Formula & Symmetry & Functional & Result \\
\hline
Fe-Co compound FeCo$_5$ & P-1 & DFT-r2SCAN & mean Bader charge (Fe) 0.21 e; mean Bader charge (Co) -0.04 e \\
MnInCl6 & C2 & r2SCAN+U+rVV10 & mean Bader charge (Mn) 1.61 e; mean Bader charge (In) 1.74 e; mean Bader charge (Cl) -0.56 e \\